Calculated properties

LaMn3Si2 [C2/m] | r²SCAN | La 5d orbital occupancy per atom 2.3 | La 5d-band center vs. EF (occupied states) -2.44 eV | La 4f orbital occupancy per atom 0.2 | La 4f-band center vs. EF (occupied states) -1.72 eV | Mn 3d orbital occupancy per atom 5.6 | Mn 3d-band center vs. EF (occupied states) -3.22 eV
Y6Pd2In [Immm] | r²SCAN | Y 4d orbital occupancy per atom 2.0 | Y 4d-band center vs. EF (occupied states) -1.52 eV | Pd 4d orbital occupancy per atom 9.2 | Pd 4d-band center vs. EF (occupied states) -3.71 eV | In 5s orbital occupancy per atom 1.2 | In 5s-band center vs. EF (occupied states) -5.76 eV
lithium gadolinium tetraphosphate [C2/c] | r²SCAN | Gd 5d orbital occupancy per atom 1.1 | occupied Gd 5d band centre relative to the VBM -3.19 eV | Gd 4f orbital occupancy per atom 7.0 | occupied Gd 4f band centre relative to the VBM -1.82 eV | P 3p orbital occupancy per atom 1.1 | occupied P 3p band centre relative to the VBM -5.40 eV
C15H15O2RuS [P-1] | r²SCAN+rVV10 | Ru 4d orbital occupancy per atom 6.9 | occupied Ru 4d band centre relative to the VBM -2.94 eV | H 1s orbital occupancy per atom 0.6 | occupied H 1s band centre relative to the VBM -6.06 eV | C 2p orbital occupancy per atom 2.8 | occupied C 2p band centre relative to the VBM -5.73 eV
K3B6O10Br [R3m] | r²SCAN | Br 4p orbital occupancy per atom 5.8 | occupied Br 4p band centre relative to the VBM -0.17 eV
La3RhAl [C2/m] | r²SCAN | La 5d orbital occupancy per atom 2.2 | La 5d-band center vs. EF (occupied states) -1.70 eV | La 4f orbital occupancy per atom 0.2 | La 4f-band center vs. EF (occupied states) -1.54 eV | Rh 4d orbital occupancy per atom 8.3 | Rh 4d-band center vs. EF (occupied states) -2.75 eV
RbBaCuCl4 [P21/m] | r²SCAN+rVV10 | Cl 3p orbital occupancy per atom 5.7 | occupied Cl 3p band centre relative to the VBM -3.63 eV
C24H30Ho2O18P6 [P-1] | r²SCAN+rVV10 | Ho 5d orbital occupancy per atom 1.1 | occupied Ho 5d band centre relative to the VBM -4.38 eV | H 1s orbital occupancy per atom 0.6 | occupied H 1s band centre relative to the VBM -5.74 eV | C 2p orbital occupancy per atom 3.0 | occupied C 2p band centre relative to the VBM -4.47 eV